First-principles data

With r²SCAN, we obtain for a neutral vacancy on the N sublattice in N4O3Si3Y2 melilite (N-rich conditions) a defect formation enthalpy ΔHf of 4.93 eV.

Calculations on a neutral N vacancy in Al5C3N in P63/mmc (N-rich) with r²SCAN yield a defect formation enthalpy ΔHf of 5.01 eV.

Calculations on a neutral vacancy on the Cu sublattice in η-carbide-type Cu2OTi4 (Cu-rich conditions) with r²SCAN yield a defect formation enthalpy ΔHf of 1.34 eV.

Calculations on a neutral Cr vacancy in Sr2FeCrAsO3 in P4/nmm (Cr-rich) with r²SCAN yield a defect formation enthalpy ΔHf of 4.32 eV.

Calculations on a neutral Y vacancy in Y2ZnS4 in Pnma (site 4c at 0.23 0.25 0.49, Y-rich) with r²SCAN yield a defect formation enthalpy ΔHf of 9.66 eV.

Calculations on a neutral vacancy on the Ge sublattice in BaCo2Ge2 in I4/mmm (Ge-rich conditions) with r²SCAN yield a defect formation enthalpy ΔHf of 2.52 eV.

With r²SCAN+rVV10, we obtain for a neutral vacancy on the H sublattice in C22H24N4NiO8 in P-1 (Wyckoff position 2i (0.39, 0.05, 0.91), H-rich limit) a defect formation enthalpy ΔHf of 1.85 eV.

With r²SCAN, we obtain for a neutral vacancy on the B sublattice in B4Ir3Sc in P63/m (2b lattice site, (x, y, z) = (0, 0, 0), B-rich chemical potential limit) a defect formation enthalpy ΔHf of 0.91 eV.

Calculations on a neutral vacancy on the vanadium sublattice in PV2 in Pnma (4c site (0.14, 0.25, 0.56), under V-rich conditions) with r²SCAN yield a defect formation enthalpy ΔHf of 1.26 eV.

With r²SCAN, we obtain for a neutral vacancy on the C sublattice in Al2C2Ca in P-3m1 (C-rich conditions) a defect formation enthalpy ΔHf of 2.85 eV.

With r²SCAN, we obtain for a neutral vacancy on the Al sublattice in alumotantite (AlO4Ta) (Al-rich conditions) a defect formation enthalpy ΔHf of 12.16 eV.

With r²SCAN, we obtain for a neutral N vacancy in Ti3RhN in Cmcm (N-rich) a defect formation enthalpy ΔHf of 4.55 eV.

With r²SCAN+rVV10, we obtain for a neutral vacancy on the Ti sublattice in La3Sb5Ti in P63/mcm (Ti-rich conditions) a defect formation enthalpy ΔHf of 2.63 eV.

With r²SCAN, we obtain for a neutral vacancy on the Ag sublattice in Ag2CuN4O12 in P-1 (Wyckoff position 2i (0.06, 0.8, 0.53), Ag-rich limit) a defect formation enthalpy ΔHf of 1.21 eV.

With r²SCAN+U, we obtain for a neutral vacancy on the Mg sublattice in La2MgMnO6 in R-3 (Mg-rich conditions) a defect formation enthalpy ΔHf of 8.94 eV.

With r²SCAN, we obtain for a neutral vacancy on the H sublattice in diaspore (AlHO2) (H-rich conditions) a defect formation enthalpy ΔHf of 3.10 eV.

Calculations on a neutral Se vacancy in BaSiB2Se6 in P1 (site 1a at 0.13 0.32 0.55, Se-rich) with r²SCAN yield a defect formation enthalpy ΔHf of 2.19 eV.

With r²SCAN, we obtain for a neutral vacancy on the Si sublattice in Ca2N8Si5 in Cc (under Si-rich growth conditions, 4a site at x = 0.36, y = 0.21, z = 0.87) a defect formation enthalpy ΔHf of 8.25 eV.

With r²SCAN, we obtain for a neutral vacancy on the Ag sublattice in Ag2S4SiZn in Pc (under Ag-rich growth conditions, 2a site at x = 0.23, y = 0.32, z = 0.75) a defect formation enthalpy ΔHf of 1.13 eV.

With r²SCAN, we obtain for a neutral O vacancy in ScAlO3 perovskite in Pnma (site 8d at 0.19 0.56 0.69, O-rich) a defect formation enthalpy ΔHf of 6.90 eV.

Calculations on a neutral vacancy on the Ba sublattice in BaNb8O14 in Pbam (Ba-rich conditions) with r²SCAN yield a defect formation enthalpy ΔHf of 5.45 eV.

Calculations on a neutral vacancy on the vanadium sublattice in RuTiV2 in Immm (V-rich conditions) with r²SCAN yield a defect formation enthalpy ΔHf of 3.29 eV.

Calculations on a neutral vacancy on the Y sublattice in RuSi3Y3 in C2/m (Wyckoff position 4i (0.1, 0, 0.92), Y-rich limit) with r²SCAN yield a defect formation enthalpy ΔHf of 3.30 eV.

Calculations on a neutral O vacancy in Sr3(BO3)P in P63/mmc (O-rich) with r²SCAN yield a defect formation enthalpy ΔHf of 6.59 eV.

Calculations on a neutral S vacancy in SiS2 in P21/c (site 4e at 0.25 0.14 0.49, S-rich) with r²SCAN+rVV10 yield a defect formation enthalpy ΔHf of 2.30 eV.

Calculations on a neutral Br vacancy in TlNbOBr4 in C2 (site 4c at 0.14 0.49 0.34, Br-rich) with r²SCAN+rVV10 yield a defect formation enthalpy ΔHf of 2.07 eV.

With r²SCAN, we obtain for a neutral vacancy on the Sr sublattice in monazite-type O4SeSr (Sr-rich conditions) a defect formation enthalpy ΔHf of 12.63 eV.

Calculations on a neutral vacancy on the Sc sublattice in B6RhSc2 in Pbam (4g (0.06, 0.13, 0), scandium-rich growth) with r²SCAN yield a defect formation enthalpy ΔHf of 4.05 eV.

Calculations on a neutral vacancy on the Si sublattice in Ba2Se4Si in P21/m (Si-rich conditions) with r²SCAN+rVV10 yield a defect formation enthalpy ΔHf of 3.82 eV.

With r²SCAN+rVV10, we obtain for a neutral vacancy on the Nb sublattice in monoclinic NbTe2 (Wyckoff position 4i (0.36, 0, 0.71), Nb-rich limit) a defect formation enthalpy ΔHf of 3.11 eV.

With r²SCAN, we obtain for a neutral Ga vacancy in Y3Mg3PdGa2 in P-62m (Ga-rich) a defect formation enthalpy ΔHf of 2.18 eV.

With r²SCAN, we obtain for a neutral vacancy on the Se sublattice in hexagonal NiSe in P63/mmc (Se-rich conditions) a defect formation enthalpy ΔHf of 2.16 eV.